DFT results

Q: What does r2SCAN give for rhombohedral NaBS2 (space group #167)?
A: The heat of formation is -0.91 eV/atom.